Calculated properties

Within ωB97M-V/C-PCM//B3LYP-D4, the aqueous cleavage of the Ti-N bond of Ti(NH2)3-NHTi(NH2)3 (a cluster model of a nitrogen-rich nitride of Ti) by OH⁻ (3 further explicit waters, etchant at 1 mol/L, hydrolysis) (remark: this method missed its lab check; the metal has fewer neighbors than in many solids, so may react far more easily than its film; the metal may hold too few waters; ωB97M-V's barriers on metals are below measured ones; forms with a further bridge, which can be much lower, were left out) is found to have a Gibbs energy of activation at 25 °C taken as the largest increase from the reactants or any preceding minimum of 27.5 kJ/mol and a log10 of the per-bond transition state theory rate in s⁻¹ at 25 °C in 1 M etchant of 8.0.

Within r²SCAN+rVV10, one P atom on free-standing pristine monolayer 1H-WSe2 (remark: barely checked against measurements; a lower state that displaces an atom of the sheet isn't counted) is found to have an atomic binding energy at the strongest binding site (free-atom reference, exothermic positive) of 0.38 eV.

Within r²SCAN on HSE06 geometries, a N_i-Fe_Ga pair in wurtzite GaN (charge 0, spin 2, about Cs symmetry, nucleus: N with 1 N at 1.31 Å, 1 Fe at 1.77 Å and 1 Ga at 1.86 Å, part of the defect, 1.77 Å from the atom with the most spin) (remark: in a test radical the isotropic part was over 25% off the all-electron value) is found to have an isotropic part of the nitrogen-14 hyperfine tensor of 4.10 MHz and an axial part b of the ¹⁴N hyperfine interaction (A∥ = a_iso + 2b) of 4.88 MHz.

Within harmonic transition-state theory on RPBE//rev-vdW-DF2, the reaction SiH2Cl2* → SiH2Cl* + Cl* on Ni-terminated δ-Ni2Si(100) (axes b < a < c) precovered with 2.9 PF3 per nm² (1.05 nm² cell) (remark: the layer rearranges into a higher form than its reference, and a lower one may exist; it may split as it lands; the barrier may be too low, as DFT didn't follow the whole path) is found to have a decadic logarithm of the forward rate coefficient in s⁻¹ at 200 °C of 5.6, a decadic logarithm of the forward rate coefficient in s⁻¹ at 300 °C of 6.9 and a decadic logarithm of the forward rate coefficient in s⁻¹ at 400 °C of 7.8.

The band of the bend of OH bonded to Hf (mixed with the bend of OH bonded to Hf and Si; one mode per cell) at the reacting site after the step Hf-O-H* + Hf(NMe2)4 → Hf-O-Hf(NMe2)3* + HNMe2 (earlier: HfCl4 binds at O-H and loses Cl as HCl, then H2O replaces the grafted group's Cl with OH, releasing HCl (three times)) on (101)-oriented alpha-cristobalite SiO2 with 4.9 Q3 Si-OH surface sites per nm² (1.6 nm² cell) was studied in r²SCAN+rVV10 (remark: such values missed their lab check in r2SCAN+rVV10; the product may have lower forms; less sure, as it couples to atoms that were held), where its band position (harmonic approximation) equals 568 cm-1 and its vibrational wavenumber in the harmonic approximation with hydrogen exchanged for deuterium equals 424 cm-1.

A Mo_In center in bixbyite In2O3 (charge +1, spin 1, on the In site with 6 O at a mean 2.19 Å, about C2 symmetry, nucleus: In with 6 O at 2.17 to 2.26 Å, 3.82 Å from the atom with the most spin, mean of 2 alike) was studied in r²SCAN on HSE06 geometries, where its e²Qq/h of ¹¹⁵In equals 147 MHz and its spin-up minus spin-down electron count in the atom's Voronoi cell equals 0.003 electrons.

Within HSE06 on r²SCAN geometries, Bi-substituted β-Ga2O3 (C2/m, Bi on Ga sites, Bi/(Bi+Ga) = 4.17 at.%, 1.6×10²¹ cm⁻³) (periodic array of neutral dopants, site beside 6 O, at the undoped r2SCAN lattice, site symmetry m, no spin-orbit coupling) (remark: not checked against measurements) is found to have a computed band gap Eg of the undoped host of 4.149 eV and a computed occupied–unoccupied gap of the doped cell on the sampled k-grid of 2.817 eV.

Within PBEsol on HSE06 geometries, a vacancy of B in h-BN [P63/mmc] (at the measured lattice, charge 0, spin 1/2, about C2v symmetry, nucleus: B with 3 N at 1.40 to 1.45 Å, 1.4 Å from the atom with the most spin, mean of 2 alike) (remark: may be spin-contaminated) is found to have a ¹¹B isotropic HFCC of -5.29 MHz, an A_dip(¹¹B) (A∥ = A_iso + 2A_dip) of 5.95 MHz, a ¹¹B nuclear quadrupole coupling eQV_zz/h of 3.21 MHz and a spin-up minus spin-down electron count in the atom's Voronoi cell of 0.009 electrons.

Within harmonic transition-state theory on rev-vdW-DF2, the surface reaction SiCl4* → SiCl3* + Cl* on silicon-terminated tetragonal MoSi2(112) precovered with 2.4 (CH3)3CN/nm² (1.65 nm² cell) (remark: this method missed its lab check on clean surfaces' barriers; the barrier may be too high, as the path starts above the reactants' lowest state; the surface itself rearranges; the layer rearranges into a higher form than its reference, and a lower one may exist; the barrier may be too low, as DFT didn't follow the whole path; may be too fast, as any rise to the separated fragments isn't counted) is found to have a decadic logarithm of the forward rate coefficient in s⁻¹ at 200 °C of -4.0, a decadic logarithm of the forward rate coefficient in s⁻¹ at 300 °C of -0.9, a decadic logarithm of the forward rate coefficient in s⁻¹ at 400 °C of 1.2 and a log₁₀ of the reaction probability per gas-surface collision at 300 °C, without blocking by the layer of -13.5.

Within r2SCAN, near-interfacial V_O (F added) in Si4O5N2/Si(001) (0.6 Å into the amorphous Si4O5N2 from interface 1) (remark: one site in one model; not checked against measurements) is found to have a F binding energy, EF at the top of the Si valence band, reference interstitial F 4.7 Å into amorphous Si4O5N2, positive when bound of 2.55 eV, a F binding energy, EF at the center of the Si band gap, reference interstitial F 4.7 Å into amorphous Si4O5N2, positive when bound of 2.05 eV and a F binding energy (positive if bound) relative to interstitial F 4.7 Å into amorphous Si4O5N2, Fermi level at the CBM of Si of 2.05 eV.

Within r²SCAN+rVV10, the reaction Zn (adatom) + Ga (top layer) → Zn (top layer) + Ga (adatom) (an adatom's exchange into the top layer) on clean GaP (110) facet (1.25 nm² cell) is found to have a νi(TS), lower bound of 45 cm-1.

Rh on Si's site in NbSi2 [P6222] was studied in optB86b-vdW on r²SCAN geometries (remark: not checked against measurements), where its Rh impurity formation energy, referenced to bulk Rh and bulk Si equals 1.09 eV.

interstitial O near the Al2O3/Al0.25Ga0.75N(0001) interface (0.9 Å into the amorphous Al2O3 from interface 1, the Ga face, (0001), of Al0.25Ga0.75N against Al2O3, bonded to 3 Al at charge +1, bonded to 3 Al at charge -2) was studied in HSE06 (remark: one site in one model; the defect moves or rebonds away from this site; its depth differs with its charge; this method missed its lab check), where its isotropic N-14 hyperfine coupling constant of the atom with the largest spin density, charge state +1 equals 36.2 MHz.

Th grain-boundary diffusion in fcc Ir along the Σ5 (310)[001] symmetric tilt boundary was studied in PBEsol (remark: the same calculation in r2SCAN missed its lab check), where its E_seg relative to the most stable bulk Ir site (negative = bound) equals -3.90 eV.

An O vacancy with added 2 F (charge -2; 0.2 Å into the amorphous SiO2 from the interface; nearest its centre are F at 1.1 Å, F at 1.7 Å and O at 2.1 Å) in a stack of monoclinic HfO2(001) on amorphous SiO2 was studied in PBEsol on HSE06 geometries (remark: atoms' shifts narrowly missed their lab check; one small model of the interface; atoms move off their sites), where its initial-state contribution to the defect-induced O 1s binding-energy shift of an atom 2.1 Å from the defect's center equals -1.04 eV, its initial-state contribution to the defect-induced Hf 4f binding-energy shift of an atom 2.2 Å from the defect's center equals -0.70 eV, its initial-state contribution to the defect-induced Si 2p binding-energy shift of an atom 2.6 Å from the defect's center equals -2.64 eV, its initial-state contribution to the defect-induced Hf 4f binding-energy shift of an atom 2.8 Å from the defect's center equals -0.60 eV, its initial-state contribution to the defect-induced O 1s binding-energy shift of an atom 2.8 Å from the defect's center equals -0.60 eV and its initial-state contribution to the defect-induced O 1s binding-energy shift of an atom 3.0 Å from the defect's center equals -0.42 eV.

Within r²SCAN on r²SCAN+rVV10 geometries, a C atom (bonded to 3 H and C) of intact adsorbed EtOH on clean α-Al2O3(1-102) (coverage 0.82 per nm²) is found to have a Q_Bader of C (ground state) of -0.03 e, a Bader atomic charge q(C) in the core-hole final state, hole charge counted of -1.14 e and an adsorbate's uptake of Bader electrons in response to core ionisation (overstates the charge transfer) of 0.12.

Migration of the S interstitial in CoSi [P2_13] (under 1 bar of S2, as if the solution stayed dilute and no compound formed) was studied in RPBE + harmonic transition-state theory on rescaled r²SCAN geometries and vibrations (remark: not checked against measurements; the small cell strains the interstitial, raising its energy; the small cell strains the saddle, raising its energy), where its log10 permeability in atoms/(m·s) at 100 °C equals -68.8, its log10 permeability in atoms/(m·s) at 400 °C equals -30.9 and its log10 permeability in atoms/(m·s) at 800 °C equals -13.3.

Within optB88-vdW//rev-vdW-DF2, CH3N(CH3)CH2CH* dissociation to CH3N(CH3)CHCH* + H* on the CoSi2(110) surface exposing both Co and Si (remark: not checked against measurements) is found to have an energy change of the surface reaction, each species adsorbed on its own of 0.25 eV.

Within HSEsol, a H_i-Al_Si pair in sinoite (Si2N2O) (in its lowest form at each charge) (remark: not checked against measurements) is found to have a V_rel (q = 0) of 4.0 Å³, a rate of change of formation energy with (001) in-plane biaxial tensile strain at charge 0 of -61 meV/% and a formation energy change per unit tensile strain under [100] uniaxial stress, defect charge 0 of -30 meV/%.

Within TASK on r²SCAN geometries, 4H-SiC (P63mc) with Tl on 2.78% of the C sites (1.3×10²¹ cm⁻³) (periodic array of neutral dopants, site beside 4 Si (hexagonal), at the undoped r2SCAN lattice, site symmetry 3m, no spin-orbit coupling) (remark: not checked against measurements; another form is close in energy, and other methods may prefer it) is found to have a doping-induced shift of the lowest level of the split conduction band edge (minority spin) of -0.030 eV, a spectral weight carried by the lowest level split from the bottom of the conduction band, for minority spin of 72 %, a ΔE_CBM (doped − undoped, 2nd-lowest sublevel, minority spin) of 0.205 eV and a minority-spin spectral weight of the second-lowest CBM sublevel of 13 %.

a near-interfacial germanium vacancy in a SiO2/Si0.75Ge0.25 heterostructure ((110) orientation, Si0.75Ge0.25 strained to match Si) (2.9 Å into the Si0.75Ge0.25 from interface 1, at a site bonded to 1 Ge + 3 Si, Fermi level at the VBM of Si0.75Ge0.25, against Ge) was studied in r2SCAN (remark: one site in one model; not converged with the cell's size; not checked against measurements), where its ΔHf (q = 0) equals 3.45 eV.

Within RPBE on rescaled r²SCAN geometries, interstitial I in RhSi [Pnma] (most stable site, I taken from HI with release of H2) (remark: not checked against measurements; the lowest interstitial has a host atom off its site, which may take a high barrier to reach; the small cell strains the interstitial, raising its energy) is found to have an energy of solution ΔE_sol (ZPE not included) of 6.07 eV and an energy of dissolution (r2SCAN ZPVE included) of 6.09 eV.

Within ωB97M-V//ωB97X-D3(BJ), WOF4 + CH3CH2OH → WO(CH3CH2O)F3 + HF (gas-phase protonolysis) (remark: this method missed its lab check on transition metals' reaction enthalpies) is found to have an enthalpy change from reactants to products at 298 K of 1.2 kJ/mol, a molar Gibbs energy change on reaction at 100 °C and a pressure of 1 bar of 7.4 kJ/mol, a molar Gibbs energy change on reaction at 200 °C and a pressure of 1 bar of 9.9 kJ/mol, a molar Gibbs energy change on reaction at 300 °C and a pressure of 1 bar of 12.3 kJ/mol and a molar Gibbs energy change on reaction at 400 °C and a pressure of 1 bar of 14.7 kJ/mol.

the reaction Ni(CH2CHCH2)(Cp)* → Ni(Cp)* + CH2CHCH2* on Si-terminated NiSi2(111) precovered with 5.2 H per nm² (1.15 nm² cell) was studied in rev-vdW-DF2 (remark: this method missed its lab check on clean surfaces' barriers; the layer rearranges into a higher form than its reference, and a lower one may exist; DFT didn't follow the whole path), where its activation energy (Ea) relative to the adsorbed reactant state equals 0.52 eV, its saddle-point energy with respect to the gaseous reactant equals -1.03 eV and its ΔETS relative to the clean surface (gas-phase reference for both) equals 0.38 eV.